HSE06 run on AgBi12Ga11O48 [C2/m], no spin finished: enthalpy of formation = -1.08 eV/atom
HSE06 run on LiVSiO4 [Pnma] finished: enthalpy of formation = -2.73 eV/atom
r²SCAN run on Hg2Mo2Ta5Ti2B16 [R-3m, no. 166] finished: enthalpy of formation = -0.68 eV/atom
PBE0 run on Al4P2I3Br3 [I-4, no. 82] finished: enthalpy of formation = -0.88 eV/atom